{"compound": "BO3Ru", "space_group": "R-3c, rhombohedral", "system": "(10-14) face, on: cation", "method": "r2SCAN", "adsorption energy E_ads of H2O on a surface metal or metalloid cation [eV]": -1.52, "adsorption energy E_ads of NH3 on a surface metal or metalloid cation [eV]": -2.01, "relative energy of adsorption ΔEad(H2O) − ΔEad(NH3) at a surface metal or metalloid ion [eV]": 0.49}
{"compound": "Ba5Sn3O", "space_group": "I4/mcm", "system": "(100) surface", "method": "r2SCAN", "r2SCAN energy change on adsorption of NH3 without dissociation [eV]": -0.73}